* GaRhO3 in No. 194: r²SCAN volume 10.5 Å³/atom
* La2Hg2Cd12Zn3 in R-3m: r²SCAN magnetic moment 0.00 μB/atom
* LiAg2AlF6 in Fm-3m: r²SCAN density 5.45 g/cm³, energy above competing phases -12 meV/atom, cohesive energy 4.30 eV/atom
* PdZrCl6 in No. 12: HSE06+D3 volume 25.5 Å³/atom